Calculated properties

a free-standing (010) film of 8 cation layers cut from polar orthorhombic (Pca21) Hf0.5Zr0.5O2, polar axis c, Hf and Zr in alternate planes, with 2 H2O taken up on each face per 27 Å² cell | one-shot HSE06 on r2SCAN+rVV10 orbitals and geometries (remark: not checked against measurements) | energy relative to the bulk monoclinic (P21/c) phase and free H2O at 0 K: 53.6 meV per cation